Simulation summary

| formula | case | functional | remark | mean inverse phonon lifetime at 2 THz from defect-induced force-constant changes alone [ns⁻¹] | mean inverse phonon lifetime at 3 THz from defect-induced force-constant changes alone [ns⁻¹] | mean inverse phonon lifetime at 4 THz from defect-induced force-constant changes alone [ns⁻¹] | mean inverse phonon lifetime at 6 THz from defect-induced force-constant changes alone [ns⁻¹] | mean inverse phonon lifetime at 8 THz from defect-induced force-constant changes alone [ns⁻¹] | mean inverse phonon lifetime at 12 THz from defect-induced force-constant changes alone [ns⁻¹] |
|---|---|---|---|---|---|---|---|---|---|
| 4H-SiC | Au_C, 4H, hex. C site, net charge +1, 1E+20 defects/cc, excl. free-carrier scattering | HSE06 (partly with r2SCAN force constants) + T-matrix and Boltzmann transport | the same calculation in r2SCAN missed its lab check on dopants that give free carriers; the defect's scattering is probably a little low; from a small supercell, whose images affect the defect strongly | 30 | 900 | 100 | 120 | 190 | 140 |